First-principles data

Task: estimate the r2SCAN result for neutral V_Zn in wurtzite ZnO (μ_Zn at the Zn-rich limit).
Answer: unrelaxed formation energy 6.67 eV

Q: What does r²SCAN with HSE06 band edges give for Co on Ti's site in tetragonal PbTiO3 [P4mm]?
A: The zero phonon line (hole capture at charge -2) is 1.64 eV, the relaxation energy (hole capture at charge -2) is 0.86 eV, the mean phonon energy (hole capture at charge -2) is 59 meV, the lower bound on the Huang Rhys factor (hole capture at charge -2) is 14.6, the classical barrier to nonradiative capture (hole capture at charge -2) is 0.18 eV and the emission peak if radiative (hole capture at charge -2) is 0.78 eV.